Computed values

Q: What does binary-encounter-Bethe (BEB) theory on Hartree-Fock orbitals with an ωB97M-V threshold give for gaseous TaMeCl (name: chloro(methyl)tantalum) (remark: not checked against measurements; Hartree-Fock's electronic state may differ from DFT's; a ground state's spin is unsure)?
A: The electron-impact TICS at 8 eV is 0.0924 Å², the electron-impact TICS at 10 eV is 0.553 Å², the electron-impact TICS at 12 eV is 1.24 Å², the electron-impact TICS at 15 eV is 2.79 Å², the electron-impact TICS at 20 eV is 5.69 Å² and the electron-impact TICS at 30 eV is 9.10 Å².

Q: What does CCSD(T)//ωB97X-D3(BJ) give for the gas-phase DEA reaction NbOBr + e⁻ → NbBr + O⁻ (remark: not checked against measurements; some of this molecule's thresholds have a large triples correction)?
A: The thermochemical onset at 0 K is 6.29 eV.

Task: estimate the CCSD(T)//ωB97X-D3(BJ) result for the gas-phase dissociative ionization e⁻ + Se(NH2) → Se⁺ + NH2 + 2 e⁻ (remark: not checked against measurements).
Answer: thermochemical onset at 0 K 12.24 eV

Q: What does LAK + Landauer transport give for the Ta-terminated rock-salt TaN(111) / bcc W(110) junction (listed bottom to top, common cell with 5:6 surface unit cells, peak strain 1%, successive crystals' close-packed directions rotated 19°) (remark: the same calculation in r2SCAN missed its lab check on sharp joins of pure metals; an idealized interface)?
A: The resistance–area product (RA) is 2.00 fΩ m², the average reflection probability for electrons incident from the lower TaN is 80.1 %, the electron reflection coefficient R (mean), top W side incidence is 53.5 % and the Landauer G/A is 0.3331 ×10¹⁵ S/m².

Task: estimate the hybrid DFT (HSE06) result for the complex formed by carbon substituting for nitrogen and carbon substituting for nitrogen in beta-silicon nitride (charge -1, spin 1/2, on the N site with 3 Si at a mean 1.73 Å and the N site with 3 Si at a mean 1.73 Å, about C3h symmetry, nucleus: Si with 3 N at 1.74 to 1.76 Å and 1 C at 1.78 Å, 1.78 Å from the atom with the most spin, mean of 6 alike) (remark: this charge is never the stable one; the isotropic part lacks core polarization).
Answer: smallest-magnitude principal value of the ²⁹Si hyperfine tensor 18.5 MHz, middle principal silicon-29 HFC value by magnitude 23.0 MHz and largest-magnitude principal value of the ²⁹Si hyperfine tensor 23.7 MHz

Q: What does a collision-limit estimate on r2SCAN-D4//PBE0-D3(BJ) give for the gas-phase reaction LaMe3 → LaMe2 + Me (remark: not checked against measurements)?
A: The log10 k∞ (s⁻¹), upper bound, 200 °C is -9.0, the log10 k∞ (s⁻¹), upper bound, 300 °C is -4.4 and the log10 k∞ (s⁻¹), upper bound, 400 °C is -1.1.

Q: What does HSE06 on r2SCAN geometries give for an In atom (bonded to 5 O and 1 H; to 6 O without the defect; 2.09 Å from the defect) at an O vacancy holding two H (charge +2; as one H on metal and a hydroxyl; the missing O was bonded to 3 In; nearest metals In at 2.0 Å, In at 2.3 Å, In at 2.6 Å, In at 2.9 Å and In at 3.3 Å) in non-crystalline In–Ga–Zn oxide with [In]:[Ga]:[Zn] = 5:1:6 (remark: such values missed their lab check, which had only other elements; a learned potential made the glass)?
A: The C_Q(¹¹⁵In) is -318 MHz.

Q: What does CCSD(T)//ωB97X-D3(BJ) give for gaseous BH2(vinyl) (name: vinylborane) (remark: not checked against measurements)?
A: The vertical ionization energy is 11.02 eV, the adiabatic ionization potential is 10.12 eV, the vertical first electron affinity is 0.07 eV, the electron affinity (adiabatic) is 0.30 eV and the anion vertical electron detachment energy (VEDE) is 0.30 eV.